Relaxed structures from a DFT study of W on Si's site at the Si core of the 90° Shockley partial in SiC (F-43m)

They can include metastable forms and reference structures, such as a clean host or a free molecule. Learned potentials proposed many of the starting structures, and made any amorphous part.

The defect in the dipole's cell (C288Si287W, charge +1, net moment 1 μB), relaxed in r2SCAN:
576
Lattice="15.0888 -15.1411 0.0158 16.9147 15.1411 -0.0209 0 0 12.3218" pbc="T T T"
Si 17.449 -12.279 0.011
C 12.054 -10.417 0.01
Si 13.836 -9.78 0.009
C 8.445 -7.883 0.018
C 13.825 -7.884 0.006
Si 15.61 -7.255 0.005
C 15.649 -5.364 0.005
C 20.929 -5.38 0.005
Si 22.702 -4.786 0.022
Si 6.603 -4.716 0.015
Si 17.437 -4.733 0.003
C 22.755 -2.901 0.023
C 27.844 -2.919 0.008
C 6.45 -2.799 0.033
C 12.215 -2.827 0.002
C 17.545 -2.844 0
Si 2.86 -2.191 0.016
Si 14.056 -2.198 0.003
C 2.608 -0.304 0.032
C 14.297 -0.314 0.003
Si 0.8 0.324 0.004
Si 5.985 0.42 0.01
C 16.279 2.212 -0.003
C 27.266 2.156 0.006
Si 18.082 2.844 -0.006
Si 29.041 2.827 -0.006
Si 12.824 2.896 -0.002
C 18.154 4.735 0.001
C 23.549 4.682 0.029
C 12.864 4.761 0.004
Si 25.352 5.326 0.005
Si 14.629 5.377 0.002
Si 19.95 5.354 0.005
C 9.339 7.24 -0.004
C 14.635 7.253 0.006
C 19.967 7.255 0.003
Si 11.104 7.851 0.019
Si 16.399 7.887 0
Si 21.755 7.884 0.009
C 11.081 9.713 0.047
C 16.361 9.774 -0.003
C 21.73 9.793 0
Si 12.826 10.354 0.005
Si 18.123 10.409 -0.006
C 18.024 12.299 -0.013
Si 14.467 12.906 -0.017
Si 10.913 0.493 0.126
Si 23.544 2.754 0.066
Si 24.524 -2.325 0.17
C 25.057 -0.501 0.606
Si 8.8 0.501 1.173
C 26.589 -0.495 1.317
C 13.049 -12.936 1.547
C 14.737 -10.406 1.549
C 20.025 -10.357 1.531
Si 16.503 -9.769 1.547
C 11.133 -7.891 1.548
C 16.492 -7.884 1.545
C 21.775 -7.881 1.537
Si 12.934 -7.259 1.548
Si 23.546 -7.293 1.549
Si 18.262 -7.248 1.544
C 12.972 -5.355 1.548
C 18.294 -5.367 1.543
Si 20.07 -4.752 1.545
Si 9.384 -4.713 1.525
Si 14.78 -4.731 1.546
C 20.153 -2.868 1.539
C 9.473 -2.789 1.511
C 14.89 -2.838 1.549
Si 11.393 -2.156 1.545
Si 16.707 -2.203 1.54
C 22.173 -0.382 1.489
C 16.94 -0.317 1.526
Si 18.766 0.312 1.498
Si 30.168 0.311 1.512
C 3.252 2.235 1.534
C 13.646 2.218 1.539
C 18.962 2.2 1.528
C 8.445 2.319 1.464
Si 20.796 2.804 1.534
Si 4.968 2.922 1.522
Si 10.2 2.947 1.524
Si 15.427 2.851 1.539
C 15.494 4.736 1.542
C 20.846 4.71 1.543
C 26.244 4.665 1.54
C 10.217 4.793 1.536
Si 6.694 5.406 1.507
Si 11.989 5.38 1.544
Si 17.275 5.368 1.541
C 17.29 7.259 1.541
Si 13.747 7.872 1.547
Si 19.069 7.89 1.542
C 13.712 9.748 1.549
C 19.039 9.788 1.537
Si 15.46 10.394 1.537
Si 20.814 10.432 1.542
C 15.367 12.279 1.525
Si 17.102 12.931 1.526
C 16.882 14.822 1.519
Si 14.809 -12.295 1.551
Si 11.132 -9.81 1.552
Si 7.544 -7.243 1.562
C 23.543 -5.446 1.558
C 7.552 -5.303 1.551
Si 25.292 -4.839 1.625
C 3.802 -2.81 1.568
Si 21.928 -2.272 1.553
Si 26.964 -2.331 1.555
Si 5.565 -2.127 1.603
C 11.749 -0.3 1.587
C 5.326 -0.243 1.61
Si 13.504 0.331 1.557
Si 3.46 0.354 1.566
Si 26.268 2.724 1.552
Si 22.653 5.325 1.569
C 11.988 7.241 1.556
C 22.667 7.251 1.551
C 25.263 -2.997 1.715
C 24.384 2.107 1.657
Si 23.921 0.231 1.87
C 9.087 -0.282 2.896
Si 8.605 -2.105 3.046
C 29.275 -0.337 3.011
Si 21.343 0.268 3.019
Si 27.399 0.263 2.964
Si 7.574 2.953 3.016
C 7.578 4.803 3.04
C 15.71 -12.925 3.089
Si 17.456 -12.281 3.094
C 12.05 -10.425 3.089
C 17.392 -10.399 3.087
Si 13.833 -9.785 3.088
Si 19.145 -9.753 3.082
C 8.444 -7.888 3.099
C 13.825 -7.889 3.086
C 19.131 -7.884 3.083
Si 15.61 -7.257 3.085
Si 20.895 -7.272 3.079
Si 10.242 -7.248 3.091
C 15.65 -5.367 3.084
C 20.905 -5.416 3.084
C 10.269 -5.324 3.085
Si 22.671 -4.846 3.091
Si 12.093 -4.714 3.091
Si 17.436 -4.734 3.083
Si 6.65 -4.641 3.098
C 22.678 -3.02 3.089
C 27.846 -2.905 3.103
C 12.189 -2.813 3.108
C 17.542 -2.847 3.08
C 6.645 -2.664 3.097
Si 2.849 -2.195 3.099
Si 14.045 -2.193 3.095
Si 19.332 -2.223 3.077
C 2.616 -0.305 3.089
C 14.297 -0.309 3.109
C 19.549 -0.334 3.056
Si 0.813 0.325 3.072
Si 10.866 0.349 3.094
Si 16.109 0.325 3.084
C 11.013 2.235 3.058
C 16.285 2.212 3.077
C 21.659 2.157 3.096
C 27.242 2.162 3.065
C 5.817 2.359 3.066
Si 18.088 2.841 3.073
Si 29.03 2.816 3.061
Si 12.791 2.855 3.075
C 12.845 4.733 3.082
C 18.159 4.736 3.078
C 23.546 4.681 3.13
Si 25.352 5.322 3.088
Si 9.342 5.4 3.072
Si 14.618 5.362 3.082
Si 19.956 5.358 3.083
C 14.628 7.243 3.085
C 9.338 7.251 3.081
C 19.977 7.265 3.081
Si 11.107 7.846 3.101
Si 16.395 7.881 3.081
Si 21.77 7.903 3.087
C 11.09 9.697 3.129
C 16.358 9.769 3.078
C 21.762 9.832 3.077
Si 12.826 10.357 3.095
Si 18.119 10.406 3.076
C 18.016 12.295 3.069
Si 14.461 12.915 3.057
Si 6.005 0.513 3.216
Si 23.533 2.755 3.186
Si 24.358 -2.349 3.267
C 23.846 -0.514 3.731
Si 8.099 0.515 4.252
C 22.307 -0.502 4.404
C 26.732 -0.382 4.548
C 8.436 2.321 4.548
C 13.035 -12.94 4.623
Si 14.803 -12.301 4.628
C 14.733 -10.41 4.629
C 20.026 -10.36 4.629
Si 11.151 -9.788 4.632
Si 16.501 -9.773 4.627
C 11.144 -7.881 4.627
C 16.489 -7.887 4.625
C 21.777 -7.879 4.62
Si 12.939 -7.254 4.627
Si 18.259 -7.252 4.622
Si 23.547 -7.283 4.637
Si 7.543 -7.236 4.639
C 12.979 -5.357 4.625
C 18.29 -5.374 4.623
C 23.545 -5.43 4.644
C 7.551 -5.3 4.635
Si 20.064 -4.765 4.622
Si 9.368 -4.674 4.628
Si 14.783 -4.732 4.625
C 20.14 -2.892 4.62
C 3.803 -2.83 4.627
C 14.897 -2.843 4.626
C 9.408 -2.742 4.629
Si 21.91 -2.329 4.611
Si 26.958 -2.274 4.632
Si 16.709 -2.204 4.621
Si 5.568 -2.142 4.637
C 16.942 -0.318 4.62
Si 3.41 0.339 4.647
Si 13.441 0.341 4.646
Si 18.746 0.316 4.602
Si 30.147 0.308 4.571
C 3.25 2.232 4.621
C 13.636 2.22 4.619
C 18.95 2.206 4.616
Si 15.425 2.847 4.616
Si 20.776 2.819 4.621
Si 26.338 2.804 4.638
Si 4.972 2.916 4.62
Si 10.193 2.903 4.597
C 15.493 4.734 4.621
C 20.84 4.721 4.627
C 26.279 4.709 4.623
C 10.214 4.766 4.607
Si 22.647 5.339 4.65
Si 6.696 5.404 4.592
Si 11.983 5.37 4.625
Si 17.275 5.365 4.619
C 11.986 7.234 4.638
C 17.289 7.255 4.62
C 22.664 7.26 4.631
Si 13.747 7.866 4.627
Si 19.068 7.886 4.621
C 13.715 9.74 4.628
C 19.036 9.781 4.615
Si 15.459 10.395 4.617
Si 20.812 10.422 4.617
C 15.365 12.285 4.604
Si 17.102 12.931 4.605
C 16.883 14.824 4.585
Si 25.301 -4.827 4.683
C 25.278 -2.976 4.74
Si 11.307 -2.157 4.654
C 5.157 -0.279 4.678
C 11.575 -0.272 4.692
C 24.556 2.141 4.742
Si 24.988 0.257 4.955
C 7.82 -0.285 5.959
Si 21.516 0.26 6.048
Si 8.317 -2.139 6.094
C 19.637 -0.337 6.102
C 29.358 -0.341 6.126
Si 27.564 0.262 6.082
C 21.691 2.159 6.138
C 5.87 2.259 6.143
Si 7.583 2.938 6.099
C 7.576 4.791 6.126
Si 9.343 5.388 6.146
C 18.027 12.298 6.148
Si 14.466 12.906 6.144
C 15.704 -12.926 6.17
Si 17.451 -12.282 6.17
C 12.055 -10.419 6.172
C 17.392 -10.396 6.167
Si 13.836 -9.781 6.17
Si 19.144 -9.738 6.161
C 8.444 -7.881 6.179
C 13.826 -7.886 6.168
C 19.136 -7.867 6.162
Si 15.611 -7.255 6.166
Si 20.906 -7.252 6.16
Si 10.244 -7.247 6.166
C 15.65 -5.365 6.165
C 20.929 -5.38 6.166
C 10.277 -5.332 6.153
Si 22.702 -4.786 6.183
Si 6.599 -4.696 6.174
Si 12.098 -4.72 6.162
Si 17.438 -4.733 6.163
C 22.755 -2.901 6.184
C 27.843 -2.918 6.169
C 6.523 -2.803 6.172
C 12.204 -2.827 6.16
C 17.547 -2.844 6.16
Si 2.868 -2.194 6.174
Si 14.046 -2.198 6.162
Si 19.344 -2.22 6.152
C 2.608 -0.307 6.191
C 14.296 -0.314 6.162
Si 0.802 0.323 6.164
Si 16.098 0.324 6.151
Si 6.043 0.367 6.173
C 16.279 2.212 6.158
C 27.266 2.156 6.167
C 11.071 2.345 6.152
Si 18.082 2.844 6.155
Si 23.544 2.755 6.227
Si 29.041 2.826 6.155
Si 12.825 2.899 6.159
C 18.154 4.734 6.162
C 23.549 4.683 6.19
C 12.866 4.763 6.165
Si 25.351 5.328 6.166
Si 14.63 5.378 6.163
Si 19.95 5.355 6.166
C 9.339 7.241 6.157
C 14.636 7.254 6.167
C 19.967 7.254 6.164
Si 11.104 7.851 6.18
Si 16.4 7.887 6.161
Si 21.755 7.887 6.169
C 11.081 9.713 6.208
C 16.362 9.774 6.158
C 21.731 9.791 6.159
Si 12.826 10.354 6.167
Si 18.124 10.409 6.155
Si 24.524 -2.325 6.331
Si 10.918 0.501 6.295
C 25.057 -0.501 6.768
Si 8.815 0.51 7.313
C 26.589 -0.495 7.478
C 9.418 -2.736 7.602
C 22.173 -0.381 7.65
C 8.446 2.32 7.624
C 13.05 -12.937 7.707
Si 14.809 -12.296 7.71
C 14.737 -10.407 7.709
C 20.027 -10.362 7.689
Si 11.132 -9.81 7.712
Si 16.503 -9.77 7.707
C 11.134 -7.892 7.707
C 16.492 -7.884 7.706
C 21.775 -7.88 7.697
Si 12.934 -7.258 7.708
Si 23.546 -7.293 7.71
Si 7.545 -7.233 7.721
Si 18.262 -7.248 7.703
C 12.974 -5.356 7.706
C 18.295 -5.367 7.703
C 23.543 -5.446 7.719
C 7.552 -5.295 7.711
Si 20.07 -4.752 7.706
Si 9.372 -4.668 7.667
Si 14.781 -4.731 7.705
C 20.154 -2.868 7.7
C 3.822 -2.811 7.719
C 14.893 -2.838 7.704
Si 21.928 -2.272 7.714
Si 26.964 -2.331 7.716
Si 11.355 -2.152 7.684
Si 16.708 -2.203 7.697
Si 5.603 -2.141 7.727
C 11.759 -0.3 7.747
C 16.941 -0.317 7.685
Si 3.466 0.348 7.719
Si 13.506 0.33 7.718
Si 18.766 0.312 7.658
Si 30.168 0.31 7.672
C 3.255 2.232 7.692
C 13.648 2.219 7.7
C 18.962 2.201 7.689
Si 26.268 2.725 7.713
Si 20.796 2.805 7.694
Si 4.973 2.912 7.671
Si 10.2 2.949 7.683
Si 15.428 2.851 7.7
C 15.495 4.737 7.703
C 20.847 4.711 7.704
C 26.244 4.666 7.7
C 10.218 4.795 7.698
Si 22.654 5.328 7.729
Si 6.693 5.407 7.665
Si 11.989 5.381 7.704
Si 17.275 5.369 7.702
C 11.988 7.242 7.717
C 17.291 7.26 7.702
C 22.668 7.254 7.712
Si 13.747 7.872 7.708
Si 19.07 7.891 7.702
C 13.713 9.748 7.71
C 19.04 9.788 7.698
Si 15.46 10.394 7.698
Si 20.818 10.431 7.697
C 15.367 12.279 7.685
Si 17.102 12.93 7.684
C 16.882 14.821 7.679
Si 25.292 -4.839 7.786
C 5.323 -0.255 7.765
C 24.384 2.107 7.818
C 25.263 -2.997 7.876
Si 23.921 0.231 8.03
C 9.093 -0.274 9.046
Si 27.399 0.263 9.124
C 15.71 -12.926 9.249
C 12.051 -10.425 9.249
C 17.392 -10.4 9.246
Si 13.834 -9.784 9.248
Si 19.145 -9.753 9.238
C 13.826 -7.889 9.247
C 19.131 -7.884 9.242
Si 15.61 -7.256 9.245
Si 20.895 -7.271 9.24
Si 10.243 -7.244 9.242
C 15.65 -5.366 9.244
C 20.905 -5.415 9.245
C 10.269 -5.313 9.224
Si 12.097 -4.71 9.244
Si 17.437 -4.733 9.243
C 12.198 -2.811 9.243
C 17.542 -2.846 9.24
Si 2.853 -2.195 9.246
Si 14.05 -2.192 9.244
Si 19.332 -2.222 9.237
Si 8.606 -2.094 9.155
C 2.615 -0.305 9.245
C 19.549 -0.334 9.217
C 29.275 -0.337 9.172
Si 0.812 0.325 9.23
Si 16.113 0.326 9.244
Si 21.343 0.269 9.179
Si 10.872 0.351 9.247
C 11.014 2.237 9.219
C 16.287 2.213 9.238
C 27.242 2.162 9.226
C 5.812 2.363 9.226
Si 18.089 2.842 9.234
Si 29.03 2.816 9.221
Si 12.792 2.856 9.235
Si 7.569 2.96 9.165
C 12.846 4.734 9.243
C 18.16 4.736 9.239
C 7.577 4.807 9.201
Si 25.352 5.324 9.248
Si 9.342 5.402 9.233
Si 14.619 5.363 9.242
Si 19.957 5.358 9.244
C 14.628 7.244 9.246
C 9.338 7.252 9.243
C 19.978 7.266 9.242
Si 16.395 7.882 9.242
Si 21.771 7.905 9.247
C 16.359 9.77 9.238
C 21.764 9.834 9.239
Si 18.12 10.406 9.235
C 18.019 12.296 9.226
Si 14.462 12.915 9.217
Si 17.456 -12.282 9.25
C 8.445 -7.884 9.258
Si 22.671 -4.845 9.252
Si 6.652 -4.638 9.255
C 22.678 -3.02 9.25
C 27.847 -2.905 9.264
C 6.65 -2.661 9.261
C 14.304 -0.308 9.269
C 21.659 2.158 9.257
Si 23.533 2.756 9.347
C 23.546 4.682 9.29
Si 11.107 7.847 9.262
C 11.091 9.698 9.29
Si 12.826 10.357 9.255
Si 24.358 -2.349 9.428
Si 5.984 0.513 9.354
C 23.845 -0.514 9.892
Si 8.074 0.541 10.348
C 22.307 -0.502 10.565
C 9.489 -2.749 10.723
C 26.733 -0.382 10.709
Si 30.147 0.308 10.731
C 8.432 2.326 10.703
C 16.884 14.824 10.745
C 13.035 -12.94 10.783
Si 14.803 -12.3 10.788
C 14.733 -10.41 10.789
C 20.024 -10.353 10.788
Si 11.151 -9.787 10.79
Si 16.501 -9.772 10.787
C 11.144 -7.879 10.783
C 16.489 -7.886 10.786
C 21.777 -7.878 10.781
Si 12.94 -7.253 10.785
Si 18.259 -7.252 10.782
Si 23.547 -7.282 10.798
Si 7.546 -7.24 10.799
C 12.978 -5.355 10.782
C 18.289 -5.374 10.784
C 23.545 -5.429 10.805
C 7.555 -5.295 10.795
Si 20.063 -4.765 10.783
Si 25.301 -4.827 10.844
Si 9.381 -4.698 10.774
Si 14.784 -4.731 10.784
C 20.139 -2.892 10.781
C 3.791 -2.829 10.784
C 14.897 -2.841 10.783
Si 21.91 -2.329 10.772
Si 26.959 -2.274 10.793
Si 16.71 -2.203 10.781
Si 5.541 -2.132 10.774
Si 11.367 -2.148 10.793
C 5.15 -0.272 10.833
C 11.589 -0.268 10.847
C 16.943 -0.317 10.781
Si 3.398 0.343 10.804
Si 13.451 0.344 10.804
Si 18.747 0.316 10.763
C 3.245 2.234 10.781
C 13.638 2.222 10.78
C 18.95 2.206 10.778
Si 15.426 2.849 10.777
Si 20.777 2.819 10.782
Si 26.338 2.804 10.798
Si 4.963 2.928 10.773
Si 10.194 2.903 10.755
C 15.493 4.735 10.782
C 20.84 4.721 10.789
C 26.279 4.71 10.783
C 10.213 4.765 10.768
Si 22.648 5.339 10.811
Si 6.695 5.406 10.753
Si 11.983 5.37 10.786
Si 17.275 5.365 10.78
C 11.986 7.234 10.799
C 17.289 7.256 10.781
C 22.666 7.261 10.793
Si 13.747 7.866 10.788
Si 19.069 7.886 10.781
C 13.715 9.74 10.789
C 19.036 9.781 10.776
Si 15.46 10.395 10.777
Si 20.81 10.422 10.775
C 15.366 12.285 10.764
Si 17.103 12.932 10.763
C 25.278 -2.976 10.901
C 24.557 2.141 10.903
Si 24.988 0.257 11.115
C 7.752 -0.195 12.095
Si 21.516 0.259 12.209
Si 27.565 0.262 12.243
C 15.703 -12.925 12.331
C 17.392 -10.394 12.328
Si 19.143 -9.735 12.323
C 19.136 -7.865 12.324
Si 10.247 -7.255 12.325
Si 20.906 -7.252 12.322
C 10.281 -5.338 12.311
Si 12.104 -4.722 12.323
Si 19.343 -2.22 12.314
W 8.346 -2.093 12.263
C 19.637 -0.337 12.263
C 29.358 -0.341 12.287
Si 16.1 0.325 12.313
C 21.691 2.158 12.299
C 5.852 2.286 12.304
C 11.065 2.338 12.312
Si 7.581 2.939 12.261
C 7.575 4.79 12.287
Si 9.342 5.388 12.307
